bare TiN(100), reaction MoO2Cl2 → MoO2Cl* + Cl* at a full inhibitor layer of pyridine (bound by pyridine → C5H4N* + ½ H2; 4.5 per nm²), 1.78 nm² cell, gas at 10 Pa by transition-state theory on optB88-vdW//r²SCAN+rVV10 (remark: not checked against measurements; from a constrained structure, not a true saddle; the top may be a constrained point on the way into the layer; with estimated vibrations) => log10 of the reverse rate constant in s⁻¹ (400 °C) 4.0
pristine Mo(110), reaction MoCl5 → MoCl4* + Cl* at a full inhibitor layer of FC6H4NH2 (bound by FC6H4NH2 → C6H5NF* + ½ H2; 2.6 per nm²), lateral cell area 1.54 nm², under 10 Pa of gas by transition-state theory on optB88-vdW//r²SCAN+rVV10 (remark: not checked against measurements; from a constrained structure, not a true saddle; other bonds change too; the inhibitors move aside, over an unknown barrier; with estimated vibrations) => log10 of the reverse rate constant in s⁻¹ (400 °C) 10.1
a-HfO2 slab with 6.7 surface OH per nm², reaction [C5H7O2]* + HfCpCl3 → Cl* + [C5H7O2]Hf(C5H5)Cl2* (HfCpCl3 = trichloro(cyclopentadienyl)hafnium) at a full inhibitor layer of acetylacetone (enol) (bound by Hacac + OH* → C5H7O2* + H2O; 3.3 per nm²), lateral cell area 1.19 nm², under 10 Pa of gas by transition-state theory on ωB97M-V//r²SCAN+rVV10 (remark: not checked against measurements; from a constrained structure, not a true saddle; in the adsorbed product the ligand only bridges to the surface; one patch of a glass that a learned potential made; the true top may be higher; with estimated vibrations) => log10 of the reverse rate constant in s⁻¹ (250 °C) 3.0
pristine Cu(110), reaction Ru(tmm)(CO)3 → C7H5O3Ru* + H* (by C-H scission; Ru(tmm)(CO)3 = tricarbonyl(trimethylenemethane)ruthenium), lateral cell area 1.08 nm², under 10 Pa of gas by transition-state theory on r²SCAN+rVV10 (remark: this method missed its lab check on sticking probabilities; a higher saddle may lie on the way; with estimated vibrations) => log10 of the reverse rate constant in s⁻¹ (250 °C) 9.0, log10 of the reaction probability per collision (250 °C) 0.0
Si(100)-(2×1), with one H on each dimer atom, carrying the product of RuO4 → RuO3* + O* (with further changes of bonds, opening one of the surface's Si-Si bonds, with one of its O inserted into a bond of the surface), reaction RuO(μ-O)2* + H2 → RuH(OH)(μ-O)2*, lateral cell area 1.18 nm², under 10 Pa of gas by transition-state theory on r²SCAN+rVV10 (remark: not checked against measurements; its electronic state is in doubt; other bonds change too; the precursor's own reaction is doubtful; the reference surface relaxed to a lower form; the surface rearranged as it relaxed) => log10 of the reverse rate constant in s⁻¹ (250 °C) 1.1
a-Al2O3 slab with 7.2 surface OH per nm², reaction O-H* + SiMe2(NMe2)2 → O-SiMe2(NMe2)* + HNMe2 (SiMe2(NMe2)2 = bis(dimethylamino)dimethylsilane), lateral cell area 1.11 nm², under 10 Pa of gas by transition-state theory on r²SCAN+rVV10 (remark: this method missed its lab check on sticking probabilities; one patch of a glass that a learned potential made; the slab has a lower form) => log10 of the reverse rate constant in s⁻¹ (250 °C) 1.9
bare Ru(10-10), reaction Ru(EtCp)2 → C14H17Ru* + H* (by C-H scission; Ru(EtCp)2 = bis(ethylcyclopentadienyl)ruthenium) at a full inhibitor layer of aniline (bound by aniline → C6H6N* + ½ H2; 3.3 per nm²), less one molecule per cell,, 0.92 nm² cell, gas at 10 Pa by transition-state theory on optB88-vdW//r²SCAN+rVV10 (remark: not checked against measurements; its electronic state is in doubt; r2SCAN+rVV10's magnetism here may be an artefact; with estimated vibrations) => log10 of the reverse rate constant in s⁻¹ (250 °C) 7.4, log10 of the reaction probability per collision (250 °C) 0.0
bare TiSi2 (C54) (001), reaction Hf(MeCp)2Me2 → C14H19Hf* + H* (by C-H scission; Hf(MeCp)2Me2 = dimethylbis(methylcyclopentadienyl)hafnium), lateral cell area 1.57 nm², under 10 Pa of gas by transition-state theory on optB88-vdW//r²SCAN+rVV10 (remark: r2SCAN+rVV10 missed its lab check on sticking probabilities; other bonds change too; the slab has a lower form) => log10 of the reverse rate constant in s⁻¹ (250 °C) 12.3
bare W(110), reaction MoCl5 → MoCl4* + Cl* at a full inhibitor layer of phenylphosphonic acid (bound by PhPO3H2 → PC6H6O3* + ½ H2; 2.0 per nm²), less one molecule per cell,, 1.48 nm² cell, gas at 10 Pa by transition-state theory on optB88-vdW//r²SCAN+rVV10 (remark: not checked against measurements; from a constrained structure, not a true saddle; other bonds change too; with estimated vibrations) => log10 of the reverse rate constant in s⁻¹ (400 °C) 9.4
bare CoSi2(111) slab with a Si-Co-Si top trilayer, reaction Mo(CO)6 → Mo(CO)5* + CO*, lateral cell area 1.10 nm², under 10 Pa of gas by transition-state theory on optB88-vdW//r²SCAN+rVV10 (remark: r2SCAN+rVV10 missed its lab check on sticking probabilities; a higher saddle may lie on the way; a lower, reacted state exists; other bonds change too) => log10 of the reverse rate constant in s⁻¹ (250 °C) 3.1
bare cubic-phase TaN(100) with a distortion, reaction Ru(C6H6)(chd) → C12H13Ru* + H* (by C-H scission, on the surface's metal atoms; Ru(C6H6)(chd) = (benzene)(1,3-cyclohexadiene)ruthenium), lateral cell area 1.54 nm², under 10 Pa of gas by transition-state theory on optB88-vdW//r²SCAN+rVV10 (remark: r2SCAN+rVV10 missed its lab check on sticking probabilities; a higher saddle may lie on the way; a lower path may exist; a structure isn't fully relaxed; its electronic state is in doubt; the ideal slab's distortion is peculiar to this cell) => log10 of the reverse rate constant in s⁻¹ (250 °C) 6.7, log10 of the reaction probability per collision (250 °C) 0.0
pristine Ir(111), reaction Ru(tmm)(CO)3 → C7H5O3Ru* + H* (by C-H scission; Ru(tmm)(CO)3 = tricarbonyl(trimethylenemethane)ruthenium) at a full inhibitor layer of (dimethylamino)trimethylsilane (bound by SiMe3(NMe2) → SiC5H14N* + ½ H2; 1.9 per nm²), less one molecule per cell,, lateral cell area 1.59 nm², under 10 Pa of gas by transition-state theory on r²SCAN+rVV10 (remark: not checked against measurements; other bonds change too; with estimated vibrations) => log10 of the reverse rate constant in s⁻¹ (250 °C) 10.1, log10 of the reaction probability per collision (250 °C) 0.0
Si0.5Ge0.5(100) surface in which each Si–Ge dimer has OH on Si and H on Ge, with the OH alternating between the two sides of the row, reaction O-H* + MoF6 → O-MoF5* + HF, lateral cell area 1.22 nm², under 10 Pa of gas by transition-state theory on optB88-vdW//r²SCAN+rVV10 (remark: r2SCAN+rVV10 missed its lab check on sticking probabilities; one random arrangement of the alloy) => log10 of the reverse rate constant in s⁻¹ (250 °C) 4.0, log10 of the reaction probability per collision (250 °C) -0.2
wurtzite CoO(0001) with 5.7 bridging OH per nm² (a model of cobalt's native oxide), reaction Ru(tmm)(CO)3 → Ru(tmm)(CO)2* + CO (Ru(tmm)(CO)3 = tricarbonyl(trimethylenemethane)ruthenium) at a full inhibitor layer of butylphosphonic acid (bound by BuPO3H2 → PC4H10O3* + H*; 2.8 per nm²), less one molecule per cell,, 1.40 nm² cell, gas at 10 Pa by transition-state theory on HSE06-D3(BJ)//r²SCAN+rVV10 (remark: not checked against measurements; a product has no bond to the surface, and might desorb; an unconfirmed saddle; with estimated vibrations) => log10 of the reverse rate constant in s⁻¹ (250 °C) 9.6
hydroxylated (-111) surface of monoclinic ZrO2, with 4.5 bridging OH groups per nm², reaction [C2H5O]* + MoCl5 → Cl* + [C2H5O]MoCl4 at a full inhibitor layer of ethanol (bound by EtOH + OH* → C2H5O* + H2O; 4.5 per nm²), lateral cell area 1.33 nm², under 10 Pa of gas by transition-state theory on rev-vdW-DF2//r²SCAN+rVV10 (remark: not checked against measurements; from a constrained structure, not a true saddle; in the adsorbed product the ligand only bridges to the surface; the top may be a constrained point on the way into the layer; with estimated vibrations) => log10 of the reverse rate constant in s⁻¹ (400 °C) 2.3
amorphous Si3N4 with 4.3 NH2 and 4.3 NH per nm², reaction N-H* + Ir(MeCp)(chd) → N-Ir(chd)* + MeCpH (Ir(MeCp)(chd) = (1,3-cyclohexadiene)(methylcyclopentadienyl)iridium), 1.16 nm² cell, gas at 10 Pa by transition-state theory on r²SCAN+rVV10 (remark: this method missed its lab check on sticking probabilities; a higher saddle may lie on the way; includes a surface proton's move; its edge-sharing tetrahedra may be unusually reactive; one patch of a glass that a learned potential made; the slab has a lower form) => log10 of the reverse rate constant in s⁻¹ (250 °C) 7.7